Simulation summary

Y2Mg3Zn3 (R3m)
functional: DFT (r2SCAN)
magnetic moment: 0.00 Bohr magnetons per atom

Na2HgSnS4 (I-4)
functional: HSEsol
volume per atom: 26.3 Å^3/atom